amorphous InGaZnO4 (cooled at 3 K/ps), O atom (bonded to 2 In and 1 Zn at 1.93 to 2.06 Å), defect-free, quenched sample 1 | r²SCAN (remark: such values missed their lab check; a learned potential made the glass) | quadrupole coupling C_Q of ¹⁷O 5.02 MHz | field-gradient asymmetry η 0.14